SevenNet-l3i5 (machine-learned potential) predicts that Al7P4Sb3 (space group R3) has a Voigt–Reuss–Hill shear modulus of 30.64 GPa, a Young's modulus (Voigt–Reuss–Hill average) of 78.97 GPa, a C11 of 107.4 GPa, a C12 of 42.24 GPa, a C13 of 37.27 GPa and a C33 of 112.1 GPa.